DFT results

hexagonal tantalum diboride [P6/mmm, No. 191], vacancy-assisted Ga migration, substitutional on the Ta site, paired with V_Ta by r2SCAN meta-GGA (remark: this method missed its lab check; the ideal crystal is unstable in this method) → activation energy of diffusion at a fixed vacancy concentration 4.18 eV
α-cristobalite SiO$_{2}$(101) with a single-silanol density of 4.9 nm⁻², band of the symmetric N-C stretch of CH3 bonded to N (mixed with the torsion of OH bonded to Si; Si-O stretch of OH bonded to Si; the lower in wavenumber of 2 such; one mode per cell) at the reacting site after the step O-H* + SiMe2(NMe2)2 → O-SiMe(NMe2)2* + CH4, simulation cell of 1.6 nm² by r²SCAN+rVV10 (remark: such values missed their lab check in r2SCAN+rVV10; the product may have lower forms) → harmonic wavenumber 950 cm-1
interstitial O near the interface of amorphous Al2O3 on amorphous InGa3Zn2O8, 2.4 Å into the amorphous Al2O3 from interface 1, bonded to 3 Al + 1 O at charge 0, bonded to 4 Al at charge -2 by HSE06 hybrid DFT (remark: one site in one model; this method missed its lab check) → isotropic O-17 hyperfine coupling of the atom with the most spin (charge state -1) -49.7 MHz
amorphous In-Zn oxide (In:Zn = 1:3), O atom (bonded to 2 In and 2 Zn; 3.34 Å from the defect) at interstitial H (charge +1; as a hydroxyl; nearest metals Zn at 2.4 Å, In at 2.5 Å, Zn at 2.5 Å, In at 2.6 Å and Zn at 3.0 Å) by LAK on r²SCAN geometries (remark: such values missed their lab check; a learned potential made the glass) → quadrupole coupling C_Q of ¹⁷O 1.22 MHz